Computed values

* non-crystalline Al₂O₃ with 7.2 surface OH groups per square nanometer, reaction O-[C4H12NSi]* + MoF6 → O-MoF5* + [C4H12NSi]F at a full inhibitor layer of bis(dimethylamino)dimethylsilane (bound by SiMe2(NMe2)2 + H* → SiC4H12N* + C2H7N; 1.8 per nm²), less one molecule per cell,, supercell area 1.11 nm², p_gas = 10 Pa: transition-state theory on rev-vdW-DF2//r²SCAN+rVV10 (remark: not checked against measurements; from a constrained structure, not a true saddle; one patch of a glass that a learned potential made; other bonds change too; the slab has a lower form; with estimated vibrations) log₁₀ of the net reaction rate per surface site (s⁻¹) at 250 °C, side reactions ignored -2.7, log₁₀ of the net reaction rate per surface site (s⁻¹) at 400 °C, side reactions ignored -2.3, log₁₀ of the net reaction rate per surface site (s⁻¹) at 550 °C, side reactions ignored -2.0
* MoHF₄* → MoF₄* + H* on Mo(110): rev-vdW-DF2 Mo-H bond length in the transition state (breaking bond) 1.96 Å, modulus of the imaginary harmonic frequency of the transition structure on a rigid slab 67 cm⁻¹, net atomic Bader charges summed over the adsorbate in the transition state -1.39 e, zero-point energy correction to the forward activation energy -0.02 eV
* InGaZnO₄ (indium gallium zinc oxide) in P2/m, point defect Au_Ga, Ga and Zn ordered in rows, charge +1, spin 1/2, about Cs symmetry, nucleus: Zn with 4 O at 1.95 to 2.00 Å, 2.0 Å from the atom with the most spin, mean of 2 alike: HSE06 hybrid DFT spin density integrated over the atom's Voronoi cell 0.010 electrons, net s-electron spin within the atom's projector augmented-wave sphere -0.003 electrons, net p-electron spin within the atom's projector augmented-wave sphere -0.001 electrons, d-orbital spin population in the atom's PAW sphere 0.013 electrons
* Si, Oᵢ–Va_Si, charge -1, spin 1/2, about C2v symmetry, nucleus: O with 2 Si at 1.68 Å, part of the defect, 3.05 Å from the atom with the most spin: PBEsol on HSE06 geometries ¹⁷O isotropic hyperfine coupling constant 4.90 MHz, ¹⁷O dipolar hyperfine coupling T (A∥ = a_iso + 2T) -0.33 MHz, ¹⁷O quadrupole coupling constant -6.21 MHz, spin density integrated over the atom's Voronoi cell 0.017 electrons
* non-crystalline SiO₂ with 4.1 surface OH groups per square nanometer, reaction O-[C6H15Si]* + HfCl4 → O-HfCl3* + [C6H15Si]Cl at a full inhibitor layer of butyl(dimethylamino)dimethylsilane (bound by SiMe2(nBu)(NMe2) + H* → SiC6H15* + C2H7N; 2.1 per nm²), cell footprint 1.45 nm²: r²SCAN+rVV10 (remark: one patch of a glass that a learned potential made; the slab has a lower form) Si–Cl distance of the forming or breaking bond in the activated complex 2.53 Å, Hf–O distance of the forming or breaking bond in the activated complex 2.18 Å, Si–O distance of the forming or breaking bond in the activated complex 2.23 Å, Hf–Cl distance of the forming or breaking bond in the activated complex 2.51 Å
* the reaction IrCl(CO)3(g) + Al(CH3)3(g) + 1/2 H2(g) → Ir(s) + Al(CH3)2Cl(g) + 3 CO(g) + CH4(g): optB88-vdW//rev-vdW-DF2 (remark: this method missed its lab check, putting depositions too far uphill) ΔE_el for the reaction 0.08 eV, ΔG_rxn (200 °C, each gas at 1 bar) -1.54 eV, ΔG_rxn (300 °C, each gas at 1 bar) -1.87 eV, ΔG_rxn (400 °C, each gas at 1 bar) -2.18 eV
* hydroxylated m-HfO₂(-111) (2.3 terminal OH and 2.3 μ-OH per nm²), band of the Hf-O stretch of OH bonded to two Hf (mixed with the skeletal bend at Hf bonded to three Br and three O; one mode per cell) at the reacting site after the step O-H* + HfBr4 → O-HfBr3* + HBr, cell covering 1.3 square nanometres: r²SCAN+rVV10 (remark: the product may have lower forms; less sure, as it couples to atoms that were held) contribution of the assigned motion to the band 44 %
* Ti(HN(CH3)2)(N(CH3)2)(NH2)Cp adsorbed on N/Ti-terminated TiN(100): rev-vdW-DF2 (remark: this method missed its lab check) formation energy taking Ti(s), CH₄(g), NH₃(g) and H₂(g) as the reference states 5.84 eV
* Ru(0001)/HfN(001)/Ru(0001) heterostructure (hcp/B1/hcp, 4 atomic planes of HfN), lowest layer named first, shared in-plane supercell holding 5:3:5 surface cells, peak strain 2.3%, angle between close-packed rows across the lower interface 14°, across the upper 14°: r2SCAN meta-GGA (remark: an idealized interface) lower-interface interlayer spacing, Ru–HfN 2.50 Å, shortest interfacial Ru-N distance, bottom Ru to HfN 2.40 Å, shortest interfacial Ru-Hf distance, bottom Ru to HfN 2.56 Å
* O(2×2)/Ru(0001) surface with hcp-site O at 1/4 ML coverage, O atom (in CO; bonded to C) of reacted COS (split into CO (on Ru) and S (on Ru)), adsorbed at an areal density of 0.99/nm²: PBEsol ΔSCF on r²SCAN+rVV10 geometries (remark: not checked against measurements; other products may be lower) O 1s binding energy shift relative to O bonded to C in gas-phase COS (work function of the adsorbate-free surface added) -3.22 eV
* monoclinic (P21/c) Hf₀.₅Zr₀.₅O₂ where La and Sc occupy 3.12% and 3.12% of the cation sites and compensating vacancies occupy 1.56% of the O sites, σ = 0, single SQS configuration, Hf₁₅Zr₁₅LaScO₆₃: HSE06 on r²SCAN+rVV10 geometries (remark: not checked against measurements) calculated bandgap energy (counting any defect levels) 5.03 eV
* gas-phase reaction BiMe3 + HF → BiMe2F + CH4: r²SCAN-D4//PBE0-D3(BJ) (remark: not checked against measurements) 298 K reaction enthalpy -91.1 kJ/mol